Formula, Symmetry, Case, Functional, Remark, Result
V2Ta3S8, #12, -, DFT-PBEsol, doubtful: the cell and its end members may not have kept one structure, energy of mixing from V5S8 and Ta5S8 in the C2/m structure 19.37 meV/atom
Pd5ZrSc4(110) surface, #123, d_slab = 6.8 Å, DFT-r2SCAN, -, mean distance to the nearest neighbour 2.758 Å; distance between the film's outermost nuclei 4.786 Å; shortest distance between two atoms 2.664 Å
Ir2SbAsS2, #4, -, PBE0, -, computed band gap 2.8 eV
WNb3CN3(11-20) surface, #156, d_slab = 5.9 Å, HSE12s, -, density of states within about 0.2 eV of the Fermi level 0.498 states/eV per atom
Ga7P6Sb, R3m, "neutral Ga-on-P antisite (site 2 of 6), 42-atom cell", DFT-r2SCAN, -, mean outward shift of the defect site's first shell of neighbours 0.036 Å; largest shift of a host atom 0.057 Å
CuNi2Ti, #59, "Mg incorporated on the Ti sublattice, 1 of 8 replaced", DFT-r2SCAN, -, substitution energy 1.4 eV
Sr8Ca, I4/mmm, "(001) surface, 5.9 Å film", PET-OMat-S (machine-learned potential), -, surface energy 0.3 J/m2
RhZnLa2O6(010) surface, #14, d_slab = 5.7 Å, DFT-r2SCAN, -, magnetic moment 0.1 μB/atom